Q: What does r²SCAN give for a Na dopant on a Ga site in β-Ga2O3 (Ga_oct site, defect charge -2)?
A: The 5th to 6th shortest Na–O interatomic distance is 2.28 Å and the bond-stretching force constant k between Na and its 5th through 6th closest O atoms is 1.7 eV/Å².

Task: estimate the GGA-PBEsol result for a Na dopant on a Ga site in ZnInGaO4 [R3m] (ordered approximant, net defect charge -2 e) (remark: its small supercell probably lowers the symmetry).
Answer: nearest-neighbor Na–O distance (3 O atoms) 2.13 Å, longitudinal force constant ΦL(Na–O) for the 3 O atoms nearest to Na 4.4 eV/Å², separation between sodium and its 4th closest neighboring oxygen atom 2.17 Å, k_stretch(Na–O) for the 4th nearest O 3.3 eV/Å², separation between sodium and its 5th closest neighboring oxygen atom 2.28 Å and k_stretch(Na–O) for the 5th nearest O 1.8 eV/Å²

Task: estimate the GGA-PBEsol result for a Na dopant on a Zn site in ZnO (defect charge of -1).
Answer: nearest-neighbor Na–O distance (3 O atoms) 2.16 Å, longitudinal force constant ΦL(Na–O) for the 3 O atoms nearest to Na 3.9 eV/Å², separation between sodium and its 4th closest neighboring oxygen atom 2.19 Å and k_stretch(Na–O) for the 4th nearest O 3.3 eV/Å²